Simulation summary

We ran optB88-vdW on tetragonal Mg2NaRbAs2 (P4mm) and found that its heat of formation is -0.76 eV per atom.
When rhombohedral GeBi2Se4 (R-3m) is calculated with r²SCAN+rVV10, the a is 4.090 angstrom, the unit-cell edge length c is 39.17 angstrom, the density is 7.079 g/cc, the mean NN distance is 2.836 angstrom, the d_min(Se–first shell) is 2.829 angstrom and the largest Se–ligand distance in the first coordination shell is 3.079 angstrom.
When MoNi5 (Cmmm) is calculated with HSE, the lowest zone-centre optic mode frequency (negative when imaginary) is 158.6 1/cm.
When ZrSn3S8 (R-3m) is calculated with r²SCAN, the volume is 23.8 Å³ per atom.